gaseous IrBr(CO)2, name: bromodicarbonyliridium; ωB97M-V//ωB97X-D3(BJ); Ir 5d weight in the excess-electron MO of the relaxed anion: 38 %; C 2p weight in the excess-electron MO of the relaxed anion: 20 %; C 2s weight in the excess-electron MO of the relaxed anion: 15 %; O 2p weight in the excess-electron MO of the relaxed anion: 9 %; Br 4p weight in the excess-electron MO of the relaxed anion: 9 %; share of the attached electron's orbital in the relaxed anion not accounted for by the isolated atoms' occupied shells: 9 %
bcc Mo(110) / 7.1 F atoms per nm² / bcc W(110) junction, stacking listed from the bottom, up to 0.3% strain, close-packed rows aligned; RPBE (remark: the same calculation in r2SCAN missed its lab check; an idealized interface); work of separation at the weakest cut: 1.52 J/m2
first transition state in the aqueous cleavage of the Si-Si bond of Si(OH)3-SiH2OH (a cluster model of silicon) by F⁻, 3 further explicit waters, etchant at 1 mol/L, associative path; at this point: Si-F forms; B3LYP-D4/C-PCM; internuclear distance of the scissile Si–Si bond to the leaving group: 2.324 Å; imaginary frequency magnitude: 118 1/cm; incipient Si–F bond length: 2.282 Å; entering group–reaction centre–leaving group angle: 71 deg
zinc blende GaN with Ca on 25% of the cation sites and Ta on 12.5% of the cation sites, stress-free, one quasi-random Ga30Ca12Ta6N48 cell; HSE06 on r²SCAN+rVV10 geometries (remark: not checked against measurements); total energy difference with respect to the wurtzite phase: 49.1 meV per formula unit
amorphous InGaZnO4, Ga atom (bonded to 4 O; to 5 O without the defect; 2.14 Å from the defect) at an O vacancy holding one H (charge -1; as H on metal; the missing O was bonded to 1 In, 1 Ga and 1 Zn; nearest metals In at 1.8 Å, Zn at 1.9 Å, Ga at 2.1 Å, In at 2.7 Å and In at 3.5 Å); LAK on r²SCAN geometries (remark: such values missed their lab check; a learned potential made the glass; it may ionize in a larger cell; metals trap two of the electrons, and in HSE06 such forms are almost never as stable as charge +1); ⁷¹Ga quadrupole coupling C_Q (eQV_zz/h): 29.6 MHz
freestanding (011)-oriented monoclinic Hf0.5Zr0.5O2 (P21/c) thin film with a thickness of 8 cation layers, Hf planes alternating with Zr planes, H2O coverage: 3 per 38 Å² cell on each face; r²SCAN+rVV10 (remark: not checked against measurements); diagonal component of the surface stress tensor along the 5.11 Å cell edge (tension positive): 0.17 N/m; surface stress in the in-plane direction orthogonal to the 5.11 Å edge of the surface cell (positive values tensile): -0.03 N/m; magnitude of the surface shear stress along the 5.11 Å cell edge: 0.27 N/m
NH2/NH-terminated a-Si3N4 (4.3 NH2 nm⁻², 4.3 NH nm⁻²), etch step (*N)3Si(OH) + H2O(g) → (*N)2Si(OH)2 + *NH (H2O breaking the Si-N back bond, with a neighbouring group of the surface as the proton's relay), site: Si, initial bonds: O 1.65 Å, N 1.74 Å, N 1.75 Å, N 1.77 Å, bond broken: 1.75 Å, cell area: 1.16 nm²; transition-state theory on RPBE//r²SCAN+rVV10 (remark: r2SCAN+rVV10 missed its lab check on barriers; its edge-sharing tetrahedra may be unusually reactive; one patch of a glass that a learned potential made; one site of one small amorphous model; the surface is metastable, as it has a lower form); log base 10 of the number of barrier crossings per second per open site from the gas at 25 °C and 1 Torr: -35.1; log base 10 of the number of barrier crossings per second per open site from the gas at 250 °C and 1 Torr: -19.3; log base 10 of the number of barrier crossings per second per open site from the gas at 600 °C and 1 Torr: -10.8
wurtzite aluminum nitride (P63mc), B at the Al position (B_Al), electrically neutral; r2SCAN; off-center displacement of B: 0.04 Å
amorphous In-Zn mixed oxide with a molar In-to-Zn ratio of 1:5, O atom (bonded to 4 Zn; 2.08 Å from the defect) at interstitial H (charge +1; as a hydroxyl; nearest metals Zn at 2.4 Å, Zn at 2.5 Å, Zn at 2.6 Å, Zn at 2.6 Å and Zn at 2.7 Å); LAK on r²SCAN geometries (remark: such values missed their lab check; a learned potential made the glass; includes a lasting rearrangement of the glass); ¹⁷O quadrupole coupling C_Q (eQV_zz/h): 2.45 MHz
bixbyite yttrium oxide, F at the O position (F_O), net charge +1 e; r2SCAN (remark: such values missed their lab check, which had only other elements); Y 3d binding energy shift relative to defect-free bulk in the initial-state approximation (single atom 2.3 Å from the defect centre): 0.48 eV; initial-state Y 3d core-level shift (CLS) in binding energy vs. pristine bulk, mean over 2 atoms 2.4 Å from the defect centre: 0.52 eV; Y 3d binding energy shift relative to defect-free bulk in the initial-state approximation (single atom 2.5 Å from the defect centre): 0.47 eV
baddeleyite-type hafnium oxide, vacancy-La pair (V_O–La_Hf), defect charge +1, O site with CN = 3, host d(O–Hf) = 2.04–2.14 Å; r2SCAN (remark: such values missed their lab check); O 1s binding energy shift relative to defect-free bulk in the initial-state approximation (single atom 2.3 Å from the defect centre): 0.11 eV; initial-state O 1s ΔBE referenced to the defect-free host (1 atom, distance to defect center 2.5 Å, algebraic minimum over 2 nonequivalent sites at that distance): -0.18 eV; initial-state chemical shift of the oxygen 1s binding energy, referenced to the perfect lattice, for the atom with the higher value of 2 distinct kinds lying 2.5 Å from the centre of the defect: 0.67 eV; initial-state O 1s core-level shift (CLS) in binding energy vs. pristine bulk, mean over 2 atoms 2.6 Å from the defect centre: 0.00 eV; initial-state ΔBE(O 1s) w.r.t. perfect crystal (one atom at r = 3.0 Å from defect center, 3rd highest value of 3 site types at this r): 0.31 eV; initial-state O 1s core-level shift (ΔBE) from pristine bulk for one atom in the shell 3.0 Å from the defect center, ranked 2nd of the shell's 3 site classes by decreasing value: 0.51 eV
amorphous Ga-Zn mixed oxide with a molar Ga-to-Zn ratio of 1:5, Zn atom (bonded to 4 O; 3.19 Å from the defect) at an O vacancy (charge +2; the missing O was bonded to 1 Ga and 3 Zn; nearest metals Zn at 2.3 Å, Zn at 2.4 Å, Ga at 2.7 Å, Zn at 2.7 Å and Zn at 3.2 Å); LAK on r²SCAN geometries (remark: such values missed their lab check; a learned potential made the glass); zinc-67 quadrupolar coupling C_Q: -11.4 MHz
NiSi (nickel monosilicide) (Pnma), 0.2 at.% Ni-rich; PBEsol + dilute-defect thermodynamics (remark: the same calculation in r2SCAN missed its lab check on diffusion in compounds; a lower path may exist); Q_eff for Ni vacancy-mediated diffusion, ∥ b, 300 °C (E_f + Em): 4.20 eV; apparent b-axis diffusion activation energy at 300 °C, Si antisite–vacancy complex mechanism, formation plus migration: 8.08 eV
Si (Fd-3m), C on Si's site at the intrinsic stacking fault on (111), charge 0; PBEsol on rescaled r²SCAN geometries (VASP) (remark: not checked against measurements); segregation energy at the site closest to the fault plane (negative = bound): 0.040 eV; E_seg at the most stable site near the fault, negative for binding: -0.001 eV
reaction HCOOH* → HCO* + OH* on Ru(0001) precovered with 1.3 (EtCp) per nm², surface cell area 1.59 nm²; rev-vdW-DF2 (remark: not checked against measurements; an adsorbed state may be short-lived); reaction energy relative to isolated adsorbed species, without coadsorbate interactions: -0.64 eV
amorphous In-Ga-Zn-O (In:Ga:Zn = 3:1:2), Ga atom (bonded to 4 O; 3.28 Å from the defect) at interstitial H (charge -1; as H on metal; nearest metals Zn at 1.7 Å, In at 1.9 Å, In at 2.8 Å, Zn at 3.0 Å and Zn at 3.2 Å); LAK on r²SCAN geometries (remark: such values missed their lab check; a learned potential made the glass; usually not the lowest form at this charge; includes a lasting rearrangement of the glass); ⁷¹Ga quadrupole coupling C_Q (eQV_zz/h): -7.6 MHz
substitutional N on the O site in amorphous In-Zn-O (In:Zn = 2:1), on the site of a host O formerly bound to In (2.07 Å), In (2.15 Å), In (2.23 Å) and In (2.52 Å); HISS (remark: a learned potential made the glass; not checked against measurements, and a related check on crystals missed; a single hole may be bound too weakly; one site in one model); effective two-electron correlation energy (U_eff): -0.27 eV
Y in place of Hf paired with a vacancy of O at the 180° domain wall on (010) in polar orthorhombic (Pca21) HfO2, with the tetragonal pattern kept and the polar layers in register, charge +1, defect at (0, 0, 0) and (0.25, -0.25, 0.25) of the non-polar parent's cell, 3-fold O site, one defect per 53 Å² of wall; HSE06 on r²SCAN+rVV10 geometries (remark: not checked against measurements; the wall slides freely from some places; the wall is held partway through a step, so it depends on the defects' spacing; uncorrected for its images' field, which can attract the wall); trapping energy of the defect at the domain wall, positive if attractive: 0.441 eV
reaction SnI(g) + e⁻ → Sn⁺(g) + I⁻(g) + e⁻; B2GP-PLYP-D3(BJ)//ωB97X-D3(BJ) (remark: not checked against measurements); thermochemical threshold Eth(0 K): 6.97 eV
bare W(110) slab, surface W atom (bonded to 10 W, and to S of the adsorbate; level with the adsorbate-free surface's top heavy atom; one of 2 alike) beside reacted HexSH (split into C6H13S (on W) and H (on W)), adsorbed at a surface density of 0.88 × 10¹⁴ per cm²; PBEsol ΔSCF on r²SCAN+rVV10 geometries (remark: its lab check passed, but had no case like this; other products may be lower); W 4f7/2 binding energy (referenced to the Fermi level, calibrated to one measured line): 31.18 eV; W 4f7/2 binding energy shift relative to the substrate peak: -0.21 eV
methylated amorphous SiO2 with 2.8 Si-CH3/nm² and 1.4 OH/nm² (model of SiOCH), TiBr4 adsorbed on a full inhibitor layer of (dimethylamino)trimethylsilane (bound by SiMe3(NMe2) + H* → SiC3H9* + C2H7N; 0.7 per nm²), 1.45 nm² supercell; r²SCAN+rVV10 (remark: not checked against measurements; one patch of a glass that a learned potential made; the slab may have a lower form); molecular E_ads, negative for exothermic adsorption: -0.50 eV
dissociative (e,2e) reaction of gas-phase GeH(OH)2 leading to neutral Ge(OH)2 and the H⁺ ion; B2GP-PLYP-D3(BJ)//ωB97X-D3(BJ) (remark: not checked against measurements); thermochemical threshold Eth(0 K): 14.59 eV
SiH3_ads → SiH2_ads + H_ads on silicon-terminated tetragonal MoSi2(112); rev-vdW-DF2 (remark: not checked against measurements); reaction energy relative to isolated adsorbed species, without coadsorbate interactions: -0.35 eV
gaseous Zn(NEt2)2, name: bis(diethylamido)zinc; PBE0-D3(BJ)//ωB97X-D3(BJ) (remark: not checked against measurements); vertical ionisation energy (VIE): 7.04 eV; AIE: 6.85 eV
amorphous In-Ga-Zn oxide (In:Ga:Zn = 2:1:1), O atom (of a hydroxyl; neighbours In at 2.17 Å (which has 5 O), In at 2.29 Å (6 O), In at 2.37 Å (6 O); H at 0.986 Å; 0.99 Å from the defect) at interstitial H (charge +1; as a hydroxyl; nearest metals In at 2.5 Å, Ga at 2.7 Å, In at 2.7 Å, In at 2.8 Å and In at 3.1 Å), 1 eV broadening, energy scale calibrated to ZnO's measured peak; r²SCAN with a full core hole (remark: such values missed their lab check; a learned potential made the glass); photon energy at which the O K-edge absorption cross section first reaches 0.25 Mb: 533.20 eV; O K-edge XAS intensity-weighted average energy (IWAE, 528–548 eV): 539.19 eV; O K-edge XAS peak position (1st of 2 peaks): 536.8 eV; position of the 2nd of 2 oxygen K-edge absorption peaks: 546.3 eV
4H-silicon carbide, vacant C lattice site, 4H host, defect with net charge +2 on the hexagonal carbon lattice site; PBEsol (partly with r²SCAN force constants) + T-matrix (remark: not checked against measurements; the defect's scattering is probably a little low; a weak resonance can come from the cell's size; from a small supercell, whose images affect the defect strongly; a lower structure may have been missed; this charge state may not be the stable one); phonon frequency at the scattering resonance: 5.3 THz
gas-phase negative ion formation via e⁻ + GeH2(OH)2 → GeH(OH)2⁻ + H; CCSD(T)//ωB97X-D3(BJ) (remark: not checked against measurements); thermochemical threshold Eth(0 K): 1.63 eV
Ti_5 cluster on the clean Ta-terminated θ-TaN(0001) surface, most favorable stacked or standing-up configuration; PBEsol; shortest Ti-Ti distance in the cluster: 2.38 Å; distance to the nearest surface Ta atom: 2.50 Å; net atomic charge summed over the cluster, Bader method: 1.48 e; Σm_Hirshfeld over the cluster atoms (spin only): 0.0 Bohr magnetons; E_adh, frozen free-cluster reference (positive = bound): 14.86 eV
an isolated pair of neutral N and Ar atoms, lowest electronic state found, head-on collision, by centre-of-mass energy; scalar-relativistic r²SCAN (remark: not checked against measurements); closest-approach distance at 1 eV: 2.125 Å; closest-approach distance at 3 eV: 1.755 Å; closest-approach distance at 10 eV: 1.204 Å; closest-approach distance at 30 eV: 0.971 Å; closest-approach distance at 100 eV: 0.748 Å; closest-approach distance at 300 eV: 0.535 Å
hexagonal molybdenum phosphide, r2SCAN-optimized geometry; r²SCAN + Boltzmann transport with a constant relaxation time (remark: this method missed its lab check on Hall coefficients for a constant mean free path; the mean Hall coefficient's sign depends on the scattering that is assumed); 295 K ordinary Hall coeff. (low field, B along a, − for electrons, + for holes): 1.00 ×10⁻¹⁰ m³/C; ordinary Hall resistivity per unit field ρH/B at 295 K for weak B along c (negative for electron-like conduction): -3.25 ×10⁻¹⁰ m³/C; directional mean of the ordinary Hall coefficient for ωcτ ≪ 1 at 295 K (RH < 0 for electrons): -0.415 ×10⁻¹⁰ m³/C
B4-type AlN with 16.7% of its cation sites occupied by Y, columnar dopant ordering along the c axis, unstrained Al40Y8N48 supercell; PBEsol; static dielectric constant in the c-plane, strain-clamped: 9.81; static k value along c at fixed strain: 11.80
amorphous Al2O3 with a surface fluorine density of 7.2 nm⁻², F atom (bonded to C; one of 2 alike) of intact adsorbed CHF3, adsorbed at a surface density of 0.90 × 10¹⁴ per cm²; r²SCAN on r²SCAN+rVV10 geometries (remark: one small patch, and a learned potential made the glass; the surface is metastable, as it has a lower form); atoms-in-molecules (AIM) charge on F in the ground state: -0.65 e; Bader charge of F with the core hole (hole charge included): 0.09 e; Bader electrons gained by the adsorbate upon core-hole creation (overestimates the charge transfer): 0.06